Computed values

crystal, symmetry, method, result
CsFe2KS4, "C2, monoclinic", r2SCAN+rVV10 shifted to the HSE06 gap, refractive index at long wavelengths 2.22; electronic permittivity 4.91; refractive index at 589 nm 2.42; birefringence at long wavelengths 0.294; birefringence at 589 nm 0.401; onset of direct absorption at 1 per μm 2.70 eV
Gd2Hf2O5S2, "I4/mmm, tetragonal", r2SCAN shifted to the HSE06 gap, refractive index at long wavelengths 2.18; electronic permittivity 4.77; refractive index at 589 nm 2.25; birefringence at long wavelengths 0.006; birefringence at 589 nm 0.013; Abbe number 25
BaF6InV, "P3m1, trigonal", r2SCAN+U shifted to the HSE06 gap, refractive index at long wavelengths 1.72; electronic permittivity 2.96; refractive index at 589 nm 1.75; birefringence at long wavelengths 0.036; birefringence at 589 nm 0.039; Abbe number 35
CsSeTe2YZn, "Cmcm, orthorhombic", r2SCAN+rVV10 shifted to the HSE06 gap, refractive index at long wavelengths 2.48; electronic permittivity 6.15; refractive index at 589 nm 2.75; birefringence at long wavelengths 0.113; birefringence at 589 nm 0.297; onset of direct absorption at 1 per μm 2.28 eV
Bi3PSr6, "P21/c, monoclinic", r2SCAN+rVV10 shifted to the HSE06 gap, refractive index at long wavelengths 2.99; electronic permittivity 8.92; refractive index at 589 nm 3.71; birefringence at long wavelengths 0.080; birefringence at 589 nm 0.317; onset of direct absorption at 1 per μm 1.05 eV
C12H8Cl2N2O4S, "P-1, triclinic", r2SCAN+rVV10 shifted to the HSE06 gap, refractive index at long wavelengths 1.79; electronic permittivity 3.20; refractive index at 589 nm 1.84; birefringence at long wavelengths 0.181; birefringence at 589 nm 0.200; Abbe number 20
CoCuF6Li, "P42nm, tetragonal", r2SCAN+U shifted to the HSE06 gap, refractive index at long wavelengths 1.72; electronic permittivity 2.97; refractive index at 589 nm 1.86; birefringence at long wavelengths 0.106; birefringence at 589 nm 0.193; Abbe number 3.6
F6NbSr, "C2, monoclinic", r2SCAN shifted to the HSE06 gap, refractive index at long wavelengths 1.47; electronic permittivity 2.17; refractive index at 589 nm 1.49; birefringence at long wavelengths 0.019; birefringence at 589 nm 0.018; onset of direct absorption at 1 per μm 2.49 eV
Bi3Ca3La, "P213, cubic", r2SCAN+rVV10 shifted to the HSE06 gap, refractive index at long wavelengths 3.66; electronic permittivity 13.4; refractive index at 589 nm 4.18; onset of direct absorption at 1 per μm 1.13 eV; calculated onset above band gap 0.07 eV; onset of direct absorption at 10 per μm 1.57 eV
Y2BiPuO8, Cmmm, r2SCAN shifted to the HSE06 gap, refractive index at long wavelengths 2.67; electronic permittivity 7.11; refractive index at 589 nm 2.50; birefringence at long wavelengths 0.885; birefringence at 589 nm 0.847; onset of direct absorption at 1 per μm 0.99 eV
AgNiSbS3, P212121, r2SCAN shifted to the HSE06 gap, refractive index at long wavelengths 3.12; electronic permittivity 9.76; refractive index at 589 nm 4.36; birefringence at long wavelengths 0.336; birefringence at 589 nm 0.872; onset of direct absorption at 1 per μm 1.89 eV
Rb3Sc3ZrSe8, R-3m, r2SCAN+rVV10 shifted to the HSE06 gap, refractive index at long wavelengths 2.48; electronic permittivity 6.13; refractive index at 589 nm 2.84; birefringence at long wavelengths 0.247; birefringence at 589 nm 0.516; onset of direct absorption at 1 per μm 2.06 eV
ZnNi2O4, I41/amd, r2SCAN+U shifted to the HSE06 gap, refractive index at long wavelengths 2.58; electronic permittivity 6.68; refractive index at 589 nm 3.47; birefringence at long wavelengths 0.278; birefringence at 589 nm 0.713; onset of direct absorption at 1 per μm 1.99 eV
F6Fr2GdK, "P-1, triclinic", r2SCAN shifted to the HSE06 gap, refractive index at long wavelengths 1.51; electronic permittivity 2.27; refractive index at 589 nm 1.51; birefringence at long wavelengths 0.000; birefringence at 589 nm 0.000; Abbe number 90
AlIn2O6Sc, "R3, rhombohedral", r2SCAN shifted to the HSE06 gap, refractive index at long wavelengths 1.96; electronic permittivity 3.86; refractive index at 589 nm 2.00; birefringence at long wavelengths 0.059; birefringence at 589 nm 0.063; Abbe number 36
Rb3CePr2S6, C2/m, r2SCAN+rVV10 shifted to the HSE06 gap, refractive index at long wavelengths 2.00; electronic permittivity 4.00; refractive index at 589 nm 2.05; birefringence at long wavelengths 0.088; birefringence at 589 nm 0.102; Abbe number 25